First-principles data

Crystal; Symmetry; Method; Theoretical E_gap [eV]
Ta2W6NbCr; Amm2; r2SCAN+rVV10; 0.00